Calculated properties

Be3Hg3Se4Te2 (P3m1)
functional: r²SCAN+SOC
cell volume per atom: 24.7 Å³/atom

BeCdS4Zn2 (P-42m)
functional: SCAN
cell volume per atom: 19.3 Å³/atom

Au3Cr (Pm-3m)
functional: HSE06
cell volume per atom: 17.2 Å³/atom

ordered Sn0.25Si0.75 (Cmcm)
functional: r2SCAN
cell volume per atom: 23.4 Å³/atom